With r2SCAN, we obtain for a Mg2ZnS3(100) slab (Cmc21) a surface energy γ of 0.56 J/m2.
Calculations on a Hf3IrCu2(10-13) slab (P-3m1) with r2SCAN yield a surface energy γ of 1.92 J/m2.
Calculations on a HfPtSi(101) slab (Pnma) with PBEsol yield a surface energy γ of 2.42 J/m2.
Calculations on a MgMo2O2(PO4)2(01-2) slab (P1) with r2SCAN+U yield a surface energy γ of 0.83 J/m2.
With r2SCAN, we obtain for the (01-1) surface of AgZn3GaS5 (P1) a surface energy γ of 0.45 J/m2.
With r2SCAN, we obtain for a LiNbTeO6(01-15) slab (R3) a surface energy γ of 1.17 J/m2.
With r2SCAN, we obtain for the (010) surface of TlAg15Ga16Se24S8 (P1) a surface energy γ of 0.48 J/m2.
With r2SCAN, we obtain for a Sc5Ir3(11-22) slab (P63/mcm) a surface energy γ of 1.32 J/m2.